CaKSb (P4/nmm, #129) by r2SCAN+rVV10 -> atomic volume 38.4 Å3/atom
C_B(0,-1) C_B(0,0) C_B(2,1) C_N(0,-1) C_N(0,1) C_N(1,0) defect in hBN under (+1, +1)% strain by ΔSCF with r2SCAN -> triplet-state energy 1.16 eV
Fe4LiMgP4 (Cmmm, #65) by PBE -> atomic volume 12.9 Å3/atom
PtRa (P63/mmc, #194), (10-10) surface by r²SCAN -> γ_surf 0.56 J/m2
AcAlO3 (Pm-3m, #221), (211) surface by r²SCAN -> ionization energy 6.17 eV
H2HfO6P2 (P21/c, #14) by DD-r2SCANH with spin-orbit coupling -> smallest vertical gap relative to the band gap E_g, both from DD-r2SCANH 0.00 eV
PPd6Si2 (P-62m, #189) by r²SCAN -> magnetic moment 0.00 μ_B/atom
Ba3LiO20Pd4Tb8 (P1, #1) by r²SCAN -> density ρ 8.09 g cm⁻³, energy relative to competing phases 58 meV/atom, DOS at the Fermi level 0.37 per eV per atom
AuGdNi4 (F-43m, #216) by r²SCAN -> max. atomic moment 7.10 μ_B, μ_0M 0.77 T, abs(P(E_F)) 74 %
AgPt2Sn2 (P-3m1, #164) by r²SCAN -> E_form -0.40 eV per atom
CsPt4Zn2 (P4/mmm, #123), (001) surface, another cut by PBE -> γ_surf 0.59 J/m2
AlPt2Zr (P63/mmc, #194), (10-12) surface by r²SCAN -> γ_surf 1.97 J/m2
strained InP:Mg with N_Mg = 5×10¹³ cm⁻³ and ε = +0.6% by VASP (r2SCAN) -> E_B 31.6 meV, ⟨r²⟩^(1/2) 3.12 nm, T_freeze-out 44.7 K
Ge3LaNi (I4mm, #107) by LDA -> atomic volume 17.8 Å3/atom
AlO6Sc3 (R-3, #148) by PBE0 -> theoretical minimum direct band gap 7.12 eV, density ρ 3.91 g cm⁻³
Cs4GdNaO4 (P21212, #18) by r²SCAN (remark: the magnetic order is undecided) -> magnetic moment 0.70 μ_B/atom
RbLiZnO2 (C2/m) by r²SCAN -> density ρ 4.62 g cm⁻³, energy relative to competing phases -25 meV/atom, crystal binding energy relative to isolated atoms 3.58 eV per atom
ClSeSr (C2/m, #12) by vdW-DF-cx -> atomic volume 26.3 Å3/atom
CuIrSn2Ti2 (I-42d, #122), (112) surface by r²SCAN -> γ_surf 1.66 J/m2
BaLaNi4Pr2 (P21/m, #11), no spin by r²SCAN -> E_form -0.15 eV per atom
Nb-doped WS2 (10^20.6 cm⁻³) grown at 1100 °C with an anion share of 0.4 by VASP (PBEsol) -> log₁₀ of the free-hole density n_h in cm⁻³ 20.60, E_A − E_V 0.110 eV, base-10 logarithm of the equilibrium solubility in cm⁻³ 20.71, supersaturation in energy terms -0.0786 eV
Al6CaHo (P-6m2, #187), H_i center by r²SCAN (remark: 4f moments left out) -> single-atom hydrogen binding energy in the host -0.05 eV, partial atomic volume of a single added H atom 2.3 Å³, change in total magnetic moment of the cell on adding one H atom 0.00 μ_B
MoB2P4 (P63/mmc) by r²SCAN -> density ρ 4.22 g cm⁻³, energy relative to competing phases 55 meV/atom, crystal binding energy relative to isolated atoms 4.97 eV per atom
CeNi2Zr (Pmmn, #59) by r²SCAN -> E_form -0.34 eV per atom